Task: estimate the PBEsol result for Sr3Cu3Zn8 (space group Immm).
Answer: E$_{form}$ -0.14 eV atom⁻¹

Task: estimate the LDA result for TiSiO4 (space group Pmmm) (remark: doubtful: it includes the strain energy of another functional's geometry).
Answer: E$_{form}$ -3.13 eV atom⁻¹

Q: What does MACE-MPA-0 (machine-learned potential) give for Hf5In3 (space group P4/mmm)?
A: The E$_{form}$ is -0.18 eV atom⁻¹.

Task: estimate the r2SCAN result for half-Heusler ZrNiGe (space group F$\bar{4}$3m).
Answer: E$_{form}$ -0.86 eV atom⁻¹

Q: What does PBEsol give for strontium nickel palladium selenide (Sr$_4$Ni$_3$PdSe$_8$) (space group C2/m)?
A: The E$_{form}$ is -1.06 eV atom⁻¹.

Q: What does optB86b-vdW give for the Sc-Ru-Co compound Sc$_2$RuCo (space group P4/mmm) (remark: doubtful: it includes the strain energy of another functional's geometry)?
A: The E$_{form}$ is -0.47 eV atom⁻¹.

Q: What does r2SCAN-L give for ordered GaP$_{0.4}$Sb$_{0.6}$ (space group Imm2) (remark: doubtful: it includes the strain energy of another functional's geometry)?
A: The E$_{form}$ is -0.29 eV atom⁻¹.

Task: estimate the HSE06 result for La$_2$FeCoCGe$_2$ (space group Cm) (remark: doubtful: it includes the strain energy of another functional's geometry).
Answer: E$_{form}$ -0.31 eV atom⁻¹

Task: estimate the mBEEF result for ordered Ta$_{0.5}$Nb$_{0.5}$MoAs$_4$ (space group Pm) (remark: doubtful: it includes the strain energy of another functional's geometry).
Answer: E$_{form}$ -0.40 eV atom⁻¹

Q: What does TM give for GaAl$_2$B$_2$P$_3$N$_2$ (space group Imm2) (remark: doubtful: it includes the strain energy of another functional's geometry)?
A: The E$_{form}$ is -0.15 eV atom⁻¹.

Task: estimate the r2SCAN result for barium zirconium tantalum oxide (Ba$_2$ZrTaO$_6$) (space group Fm$\bar{3}$m).
Answer: E$_{form}$ -3.38 eV atom⁻¹

Task: estimate the r2SCAN+D4 result for bismuth indium gallium selenide (Bi$_2$In$_2$Ga$_2$Se$_9$) (space group C2/m) (remark: doubtful: it includes the strain energy of another functional's geometry).
Answer: E$_{form}$ -0.52 eV atom⁻¹